First-principles data

Compound	Symmetry	Functional	Result
hexagonal CrRu3	P63/mmc	r²SCAN	ħω_p 5.02 eV; r.m.s. Fermi speed 4.05 ×10⁵ m/s; ρ_0λ product 9.34 ×10⁻¹⁶ Ω m²; smallest intraband plasma frequency 4.64 eV; highest plasma frequency ω_p in any direction 5.70 eV; product of resistivity and electron mean free path along the most favourable axis 6.90 ×10⁻¹⁶ Ω m²
rhombohedral MgPdRh2Sc4	R-3m	r²SCAN	ħω_p 3.92 eV; r.m.s. Fermi speed 4.17 ×10⁵ m/s; ρ_0λ product 14.0 ×10⁻¹⁶ Ω m²; smallest intraband plasma frequency 3.60 eV; highest plasma frequency ω_p in any direction 4.08 eV; product of resistivity and electron mean free path along the most favourable axis 13.3 ×10⁻¹⁶ Ω m²
tetragonal Al4AuSc5	P4/mmm	r²SCAN	ħω_p 3.02 eV; r.m.s. Fermi speed 3.74 ×10⁵ m/s; ρ_0λ product 21.9 ×10⁻¹⁶ Ω m²; smallest intraband plasma frequency 1.67 eV; highest plasma frequency ω_p in any direction 3.51 eV; product of resistivity and electron mean free path along the most favourable axis 16.2 ×10⁻¹⁶ Ω m²
orthorhombic AuTe2Y	Amm2	r2SCAN+rVV10	ħω_p 4.90 eV; r.m.s. Fermi speed 11.9 ×10⁵ m/s; ρ_0λ product 24.5 ×10⁻¹⁶ Ω m²; smallest intraband plasma frequency 0.33 eV; highest plasma frequency ω_p in any direction 6.10 eV; product of resistivity and electron mean free path along the most favourable axis 15.6 ×10⁻¹⁶ Ω m²
Mg6RhBi2	Immm	r2SCAN+rVV10	ħω_p 3.00 eV; r.m.s. Fermi speed 5.52 ×10⁵ m/s; ρ_0λ product 32.8 ×10⁻¹⁶ Ω m²; smallest intraband plasma frequency 2.74 eV; highest plasma frequency ω_p in any direction 3.16 eV; product of resistivity and electron mean free path along the most favourable axis 28.7 ×10⁻¹⁶ Ω m²
Fe2RhCu	Cmmm	r²SCAN	ħω_p 5.82 eV; r.m.s. Fermi speed 5.40 ×10⁵ m/s; ρ_0λ product 9.31 ×10⁻¹⁶ Ω m²; smallest intraband plasma frequency 5.51 eV; highest plasma frequency ω_p in any direction 6.18 eV; product of resistivity and electron mean free path along the most favourable axis 8.21 ×10⁻¹⁶ Ω m²
cubic AsCuPd2	Fm-3m	r²SCAN	ħω_p 6.02 eV; r.m.s. Fermi speed 7.33 ×10⁵ m/s; ρ_0λ product 9.98 ×10⁻¹⁶ Ω m²
tetragonal Al2TaV	P4/mmm	r²SCAN	ħω_p 3.82 eV; r.m.s. Fermi speed 4.76 ×10⁵ m/s; ρ_0λ product 18.5 ×10⁻¹⁶ Ω m²; smallest intraband plasma frequency 2.70 eV; highest plasma frequency ω_p in any direction 5.41 eV; product of resistivity and electron mean free path along the most favourable axis 9.93 ×10⁻¹⁶ Ω m²
Rb5PdAuO2	P4/mmm	r2SCAN+rVV10	ħω_p 0.71 eV; r.m.s. Fermi speed 1.25 ×10⁵ m/s; ρ_0λ product 155 ×10⁻¹⁶ Ω m²; smallest intraband plasma frequency 0.36 eV; highest plasma frequency ω_p in any direction 0.83 eV; product of resistivity and electron mean free path along the most favourable axis 125 ×10⁻¹⁶ Ω m²
Ni2Au	Fd-3m	r²SCAN	ħω_p 5.53 eV; r.m.s. Fermi speed 4.26 ×10⁵ m/s; ρ_0λ product 8.05 ×10⁻¹⁶ Ω m²; current spin polarisation P 21 %
WCo7	P-6m2	r²SCAN	ħω_p 3.78 eV; r.m.s. Fermi speed 2.47 ×10⁵ m/s; ρ_0λ product 9.62 ×10⁻¹⁶ Ω m²; smallest intraband plasma frequency 3.17 eV; highest plasma frequency ω_p in any direction 4.76 eV; product of resistivity and electron mean free path along the most favourable axis 5.54 ×10⁻¹⁶ Ω m²
tetragonal Pt5Zn4Zr	P4/mmm	r²SCAN	ħω_p 5.34 eV; r.m.s. Fermi speed 6.40 ×10⁵ m/s; ρ_0λ product 12.2 ×10⁻¹⁶ Ω m²; smallest intraband plasma frequency 4.64 eV; highest plasma frequency ω_p in any direction 5.66 eV; product of resistivity and electron mean free path along the most favourable axis 10.1 ×10⁻¹⁶ Ω m²